Calculated properties

r2SCAN+rVV10 predicts that Ir(111)-supported Mo4 cluster (most stable three-dimensional or standing geometry) has a minimum Mo-Mo interatomic distance in the cluster of 2.41 Å, a shortest interatomic distance to Ir in the surface of 2.48 Å, a cluster charge by Bader (QTAIM) partitioning of 1.96 e, a μ_spin(cluster), Hirshfeld of 0.0 μ_B and a binding energy of the cluster to the surface, relative to the free cluster in the same frozen geometry (positive if bound) of 13.25 eV.
r2SCAN-D4//ωB97X-D3(BJ) predicts that the gas-phase oxidative addition Rh(acac)(cod) + HI → RhH(acac)(cod)I (acac: acetylacetonate, cod: 1,5-cyclooctadiene) (remark: the same calculation in ωB97M-V missed its lab check on transition metals' reaction enthalpies) has a Δ_rH(298 K) of -46.8 kJ mol⁻¹.
r2SCAN + one-dimensional multiphonon theory with HSE06 coupling predicts that a Pt dopant on a Ga site (PtGa) in wurtzite gallium(III) nitride (total magnetic moment 2 μB for q = +1 and 3 μB for q = 0) (remark: other routes probably dominate; such values missed their lab check badly, and real capture can be far faster) has a direct NMP electron capture cross section, 300 K, charge state +1 of 4.2e-20 cm².
DD-r2SCAN gives a complex of a Pt substitutional and H at an interstitial site (Pt_Si–H_i) in diamond cubic silicon (total magnetic moment 0 μB for q = +1 and 1 μB for q = 0) a donor level (1+/0) above E_v of 0.30 eV and a donor level (1+/0) below E_c of 0.85 eV.
RPBE on r2SCAN+rVV10 geometries predicts that one Bi atom on free-standing graphene with a divacancy (remark: the same calculation in r2SCAN+rVV10 missed its lab check) has an E_sheet + E_free atom − E_sheet+atom at the most stable site of 1.89 eV, a ΔE_TS for atom permeation, referenced to the gas-phase atom of 0.81 eV, a most favorable site energy, adatom on the perfect sheet as reference of -2.01 eV and an energy of the penetration transition state referenced to the adatom on the pristine sheet of 0.70 eV.
HSE06 on r2SCAN geometries gives an O atom (bonded to 1 In, 1 Ga and 2 Zn; 4.00 Å from the defect) at interstitial H (charge -1; as a hydroxyl; nearest metals Zn at 2.2 Å, Zn at 2.3 Å, In at 2.5 Å, In at 2.6 Å and In at 2.7 Å) in amorphous InGaZnO4 quenched at 270 K/ps (remark: such values missed their lab check; a learned potential made the glass; metals trap two of the electrons, and in HSE06 such forms are almost never as stable as charge +1; includes a lasting rearrangement of the glass) a ¹⁷O quadrupolar coupling constant C_Q of 2.11 MHz.
GGA-PBEsol predicts that P-for-Al substitution at the Σ9 (221)[1-10] STGB of CsCl-type NiAl (one impurity atom per 0.74 nm²) (remark: not checked against measurements; the cut leaves faces that lie above the crystal's plain ones) has a Rice-Wang ΔW_sep per solute, most favorable free-surface site on either side of the fracture (< 0 embrittling) of -1.05 eV.
ωB97X-D3(BJ) predicts that gaseous SiCl3Br⁻ (doublet, anion of: bromotrichlorosilane) has a highest Hirshfeld spin population among the chlorine atoms of 0.18 and an unpaired spin population on bromine from Hirshfeld analysis of 0.25.